[OFR2] AgAu3In8 (space group No. 221) (remark: doubtful: it includes the strain energy of another functional's geometry): ΔH_mix relative to AuIn2 (Fm-3m) and AgIn2 (Fm-3m) = 0.657 meV per atom